monoclinic Hf5N6Sn (C2/m), ε_biax = +1.2% in the (010) plane; MACE-MPA-0 (machine-learned potential); energy difference ΔE with respect to the unstrained lattice 2.413 meV per atom; average in-plane normal stress (+ tensile, − compressive) 2.738 GPa